Calculations on a neutral O vacancy (V_O) in behierite (TaBO4) (O-rich) with DFT-r2SCAN yield a formation energy of 6.06 eV.